DFT results

According to r2SCAN+rVV10, triclinic Hg8Cd7PtTe8Se8 (space group P1, triclinic) (NM calculation) has an atomic volume of 30.9 Å^3/atom.